First-principles data

Task: estimate the r²SCAN shifted to the HSE06 gap result for YAgSe₂ (space group P2₁2₁2₁, no. 19).
Answer: refractive index at 589 nm (along a) 2.90, refractive index at 589 nm (along b) 3.01 and refractive index at 589 nm (along c) 3.00

Task: estimate the r²SCAN+U+rVV10 result for TlFeBr₄ (space group Pnna, no. 52).
Answer: largest spin moment within a sphere 3.89 μB, mean spin splitting in the top 1 eV of filled states 0.012 eV, mean spin splitting in the bottom 1 eV of empty states 0.003 eV and best other order less best altermagnet 0.4 meV per magnetic atom

Task: estimate the r2SCAN meta-GGA result for Ba₂ZnAlF₉ (space group Pnma, no. 62).
Answer: electron density of states mass 0.56 m_e, effective density of conduction states at 300 K 1.1e+19 per cm³, distance to the next conduction band 0.22 eV, hole mass 9.7 m_e, hole density of states mass 16 m_e and effective density of valence states at 300 K 1.6e+21 per cm³

Q: What does r²SCAN+rVV10 give for In₂GaBi₂ (space group Ibam, no. 72)?
A: The reflectance (450 nm) is 82 %, the reflectance (550 nm) is 82 %, the reflectance (633 nm) is 82 % and the reflectance (650 nm) is 82 %.

Q: What does r2SCAN meta-GGA give for LaCu8Al4 (space group I4/mmm)?
A: The quadrupole coupling size (Al) is 2.93 MHz and the highest NQR line (Al) is 0.804 MHz.

Q: What does r2SCAN meta-GGA give for CaCu₂SiSe₄ (space group I4̄2m, no. 121)?
A: The nearest neighbours (Si–Se) is 2.28 Å, the nearest neighbours (Cu–Se) is 2.45 Å and the nearest neighbours (Ca–Se) is 2.87 Å.

Q: What does r²SCAN + spin-orbit coupling give for C2H6P2S6 (space group P21/c)?
A: The valence spin splitting is 0.00 meV, the valence spin splitting coefficient α is 0.00 eV Å, the conduction spin splitting is 0.00 meV and the conduction spin splitting coefficient α is 0.00 eV Å.

Q: What does r2SCAN meta-GGA give for TmNi₂Al₃ (space group P6/mmm, no. 191)?
A: The volume is 15.3 Å³ per atom.

Task: estimate the r2SCAN meta-GGA result for W₅Mo₄Cr (space group P4/mmm, no. 123).
Answer: permittivity at 633 nm (ε1) 2.8 and permittivity at 633 nm (ε2) 23

Q: What does r2SCAN meta-GGA give for Hf₄AlC₂ (space group Cmcm, no. 63)?
A: The mean Bader charge (Hf) is 1.46 e, the mean Bader charge (Al) is -1.37 e and the mean Bader charge (C) is -2.23 e.

Q: What does r2SCAN meta-GGA give for LaMgZn (space group Pmma, no. 51) (remark: metallic, and in good metals electrons carry most of the heat)?
A: The bulk over shear modulus is 2.20, the longitudinal sound speed is 3.63 km/s, the transverse sound speed is 1.93 km/s, the mean sound speed is 2.16 km/s, the Debye temperature is 218 K and the minimum lattice thermal conductivity is 0.48 W/(m K).

Q: What does r²SCAN+rVV10 give for CeAgI₄ (space group P2/m, no. 10)?
A: The net magnetic moment is 0.17 μB per atom.